First-principles data

Q: What does r2SCAN+rVV10 give for Pt_Zr in tetragonal ZrGeO4 (I41/a) (1/4 substitution)?
A: The substitution energy is 11.81 eV.

Task: estimate the DFT-PBEsol result for Fe_Ni (next to 1 La, 4 Ni, 3 Sn and 3 Y) in hexagonal LaYNi4Sn2 (P-6m2) (1/16 substitution).
Answer: D(E) averaged from about 0.4 eV below to about 0.4 eV above EF 0.733 states/eV per atom, spin polarisation of the electronic states near the Fermi level -2.72 % and total magnetization of the cell 0.589 μB

Q: What does DFT-HSE06 give for neutral Ag_Mg in tetragonal Mg2Sc2Ag3Zn (P-4m2) (32-atom simulation cell, with respect to the elemental phases) (remark: doubtful: it includes the strain energy of another functional's geometry)?
A: The defect formation energy is 0.45 eV.

Q: What does DFT-r2SCAN give for Mg_Sn in CdSnP2 chalcopyrite (1/8 substitution)?
A: The cell parameter a is 5.891 angstrom, the c is 11.72 angstrom, the average distance from the impurity site to the 4 nearest atoms is 2.530 angstrom and the volume change per atom is -0.379 %.

Q: What does DFT-HSE06 give for a (110)-oriented surface of orthorhombic Ni2AgCu5 (Pmm2) (film thickness 6.2 Å)?
A: The D(E) averaged from about 0.2 eV below to about 0.2 eV above EF is 0.300 states/eV per atom.

Q: What does DFT-r2SCAN give for Be_Sn in rutile SnO2 (1/16 substitution) (remark: doubtful: two programs disagree under PBEsol)?
A: The total magnetization of the cell is 2 μB and the largest atomic spin magnetic moment is 0.720 μB.

Q: What does DFT-r2SCAN give for rhombohedral Ge6SiC (R3m)?
A: The average volume per atom is 19.7 A^3/atom.

Q: What does mBEEF give for Bi substituting for Cr in Fr2CrSe2 (Ibam) (1 in 6)?
A: The D(E) averaged from about 0.4 eV below to about 0.4 eV above EF is 0.288 states/eV per atom, the total magnetization of the cell is 21 μB and the largest atomic spin magnetic moment is 4.009 μB.